{"formula": "MnGaSi", "sg": "I4/mmm", "case": "+2% biaxial strain in the (001) plane", "xc": "HISS", "density of states within about 0.2 eV of the Fermi level [states/eV per atom]": 0.165, "energy relative to the unstrained cell [meV/atom]": 11.71, "mean in-plane stress, positive in tension [GPa]": 7.016}
{"formula": "Ba2AgAs", "sg": "R-3m", "xc": "DFT-r2SCAN", "calculated smallest direct gap [eV]": 0.940}
{"formula": "Cd3PBr2Cl", "sg": "No. 6", "xc": "PET-OMAD-S (machine-learned potential)", "bulk modulus [GPa]": 14}
{"formula": "NiAu4Ag", "sg": "No. 123", "xc": "BEEF-vdW", "volume [Å³ per atom]": 17.3}
{"formula": "BeZnSe2", "sg": "No. 33", "case": "pressurized to 6 GPa", "xc": "DFT-r2SCAN", "static dielectric constant": 8.0}
{"formula": "ordered Mg2In0.5Ga0.5AsN4", "sg": "No. 6", "xc": "DFT-r2SCAN", "static dielectric constant": 9.1}
{"formula": "ScAuZn2", "sg": "No. 225", "xc": "DFT-PBEsol", "formation energy [eV per atom]": -0.49}
{"formula": "InSbS4", "sg": "No. 82", "xc": "vdW-DF-cx", "remark": "doubtful: it includes the strain energy of another functional's geometry", "formation energy [eV per atom]": -0.26}
{"formula": "ordered K0.5Na0.5SnBi", "sg": "No. 99", "xc": "LDA (VWN)", "density of states within about 0.2 eV of the Fermi level [states/eV per atom]": 0.443}
{"formula": "VPd2Au", "sg": "No. 69", "xc": "PET-OMat-S (machine-learned potential)", "shear modulus (Hill average) [GPa]": 68.23, "Young's modulus (Hill average) [GPa]": 178.9, "highest zone-centre vibration of the computed cell [cm⁻¹]": 209.4, "Poisson's ratio (Hill average)": 0.311, "longitudinal speed of sound in a polycrystal [km/s]": 4.473, "transverse speed of sound in a polycrystal [km/s]": 2.342}
{"formula": "ordered Ti0.5Zr0.5C", "sg": "No. 166", "xc": "WC", "density of states within about 0.2 eV of the Fermi level [states/eV per atom]": 0.158, "mean Fermi velocity [10⁵ m/s]": 5.375}
{"formula": "Ca2PtN2", "sg": "No. 139", "xc": "DFT-r2SCAN", "resistivity at 300 K [μΩ cm]": 33.6}